VSnSSe3 (Pm), sheet, 2-layer slab / HSE06+D3(BJ) / magnetic moment 0.17 Bohr magnetons per atom
MoNi4 (I4/m), (100) surface, 8.5 Å film / SevenNet-l3i5 (machine-learned potential) / γ_surf 2.55 J/m²
InSb3Se6 (P2_1/m), (010) facet, 8.2 Å thick film / DFT-PBEsol / γ_surf 0.29 J/m²
Sc3HfCu2 (P4mm) / DFT-PBEsol / DOS within ~0.2 eV of EF 1.314 states/eV per atom / spin polarization ratio near the Fermi energy 13.52 % / shear modulus (VRH average) 38.89 GPa / E_VRH 101.2 GPa / second-order elastic constant C11 136.0 GPa / second-order elastic constant C12 53.50 GPa
FeIr2Rh, (100) film, thickness ≈ 8 Å, indexed as {110} in the underlying tetragonal cell / DFT-PBEsol / magnetic moment 0.79 Bohr magnetons per atom
Mg2AuAg (Fm-3m), (110) facet, 11.5 Å thick film / DFT (LDA) / DOS within ~0.2 eV of EF 0.365 states/eV per atom
Co2PdAl3 (P4/mmm), (110) facet, 4.0 Å thick film / DFT-PBEsol / DOS within ~0.2 eV of EF 0.839 states/eV per atom / spin polarization ratio near the Fermi energy -31.20 % / largest local magnetic moment (spin contribution) 0.891 Bohr magnetons
Ba2SiSe5 (Cm), neutral antisite selenium on the silicon sublattice, 32-atom supercell, referenced to the pure elements / DFT-PBEsol (remark: doubtful: the cell, or its vacuum, may be too small for this result) / formation energy 2.17 eV
TiTa4W5 (P4/mmm), (110) facet, 6.8 Å thick film / hybrid DFT (HSE06) / DOS within ~0.2 eV of EF 0.760 states/eV per atom
ordered Ba0.5Sr0.5Bi2O4 (Cm) / r2SCAN+D3(BJ) (remark: doubtful) / lattice parameter a 19.42 Å / c-axis length 6.080 Å
Au2Zn2In (I4/mmm), neutral Au-on-Zn antisite, 25-atom cell / DFT-PBEsol / DOS within ~0.4 eV of EF 0.324 states/eV per atom
Rh8CoNi (P2/m) / DFT (LDA) / magnetic moment 0.25 Bohr magnetons per atom
Cs2KMoBrCl5 (I4mm) / optPBE-vdW / calculated band gap Eg 1.50 eV
Ti2CuAl3 (P6_3/mmc), (10-10) facet, 13.3 Å thick film / hybrid DFT (HSE06) / work function Φ 4.06 eV
Cs2SeTeS (Cc) / MACE-MPA-0 (machine-learned potential) / shear modulus (VRH average) 4.85 GPa / E_VRH 12.63 GPa / Γ-point frequency of the computational cell's topmost phonon branch 348.5 cm-1 / mixing enthalpy with respect to Cmc21 Cs2SeS2 and Cmc21 Cs2SeTe2 9.436 meV atom⁻¹ / Poisson's ratio from the Hill-averaged bulk and shear moduli 0.301 / longitudinal acoustic velocity (polycrystalline average) 2.115 km/s
Pt6Al5In3Si (R3) / r2SCAN+SOC / formation energy per atom -0.76 eV atom⁻¹
Y5Au2Sb (I4/mcm), neutral antimony-site vacancy, 32-atom supercell / DFT-PBEsol / DOS within ~0.4 eV of EF 0.953 states/eV per atom
Sc5Bi4Te (I4/mmm) / DFT (r2SCAN) / atomic volume 26.9 Å³/atom
NiAu5Cu6 (Cmmm), neutral Au vacancy (site 3 of 3), 36-atom cell, from the pure elements / r2SCAN+rVV10+SOC (remark: doubtful: it includes the strain energy of another functional's geometry) / formation energy 1.33 eV
Ba2BiTaO6 (R-3), Ge substituting for Ta, 1 in 4 / DFT (LDA) (remark: doubtful: it includes the strain energy of another functional's geometry) / energy of substitution 6.51 eV
Pd8AuZn2 (C2/m), (001) facet, 11.8 Å thick film / SevenNet-l3i5 (machine-learned potential) / γ_surf 1.46 J/m²
In6GaAsP2Sb4 (Cm) / DFT (r2SCAN) / formation energy per atom -0.26 eV atom⁻¹
Pt8Ag (I4/mmm), (100) facet, 5.0 Å thick film / DFT (r2SCAN) / avg. NN distance rNN 2.665 Å / z_max − z_min of the slab's atomic positions 3.333 Å / shortest interatomic distance 2.643 Å
Mn2TiCrTe6 (R3), neutral Mn vacancy (next to 1 Cr and 6 Te), 30-atom cell / PBEsol+DMFT / largest lasting magnetic moment of any d shell in the paramagnetic regime 3.944 Bohr magnetons / largest instantaneous d-shell magnetic moment 4.038 Bohr magnetons